| Compound | Symmetry | Theory | Volume per atom [Å3/atom] |
|---|---|---|---|
| CsRbCoI4 | P2_1/m | r2SCAN+U+rVV10 | 43.4 |
| NiRu2 | C2/c | r2SCAN meta-GGA | 12.5 |
| AgHg5O6 | P-1 | r2SCAN+rVV10 | 15.4 |
| KNF5 | C2/m | r2SCAN+rVV10 | 15.2 |